r²SCAN+rVV10 predicts that the added Hf atom (originally bonded to 6 F) carrying 4 Cl (the surface has 4 F fewer) on HfF4(100) with one added HfF4 unit (1.52 nm² cell) (remark: a state may be metastable) has a Bader partial charge on the hafnium atom of 2.59 e, a total ligand charge from Bader analysis of -2.42 e, an outward displacement Δz of the hafnium atom of 0.50 angstrom, a shortest surface bond of the Hf atom of 2.03 angstrom and a CN of Hf to the surface (remaining bonds, excluding ligands) of 2. DFT-HSE06 gives free-standing 2H-MoS2 monolayer with Hf at the Mo site (remark: such sites, shapes and spins missed their lab check) a q_Bader(Hf), charge state -1 of 1.98 e, an overall spin moment when the charge is -2 of 0.0 μB, a Hf–S bond length to the nearest neighbor (q = -2) of 2.49 angstrom and a q_Bader(Hf), charge state -2 of 1.96 e. r²SCAN+rVV10 gives a top Hf atom (originally bonded to 6 F) carrying 4 Br (the surface has 4 F fewer) on amorphous HfF4 (1.39 nm² cell) (remark: a state may be metastable; one site of one small amorphous model) a Bader partial charge on the hafnium atom of 2.44 e, a total ligand charge from Bader analysis of -2.22 e, an outward displacement Δz of the hafnium atom of 0.44 angstrom, a shortest surface bond of the Hf atom of 2.13 angstrom and a CN of Hf to the surface (remaining bonds, excluding ligands) of 2. r²SCAN+rVV10 predicts that a top Hf atom (originally bonded to already come out onto the surface, 6.3 Å from its site, and has 6 F) carrying 3 H (the surface has 3 F fewer) on F-covered monoclinic HfO2(-111), 18.3 F atoms/nm² (reconstructed surface, 1.31 nm² cell) (remark: the surface has many rebuilt forms, and lower ones may exist; the surface is metastable, as it has a lower form) has a Bader partial charge on the hafnium atom of 2.66 e, a total ligand charge from Bader analysis of -1.68 e, an outward displacement Δz of the hafnium atom of -1.38 angstrom, a shortest surface bond of the Hf atom of 2.12 angstrom and a CN of Hf to the surface (remaining bonds, excluding ligands) of 2. r²SCAN+rVV10 predicts that a top Hf atom (originally bonded to 6 O) carrying 3 SCH3 (the surface has 3 H on its O atoms) on pristine monoclinic HfO2(-111) (periodic surface cell, 1.31 nm² in area) (remark: a state may be metastable) has a Bader partial charge on the hafnium atom of 2.56 e, a total ligand charge from Bader analysis of -1.77 e, an outward displacement Δz of the hafnium atom of 0.14 angstrom, a shortest surface bond of the Hf atom of 2.03 angstrom and a CN of Hf to the surface (remaining bonds, excluding ligands) of 4. DFT-r2SCAN gives Hf on Zn's site in ZnInGaO4 (R3m) a Bader charge on Hf for defect charge state q = +2 of 2.62 e.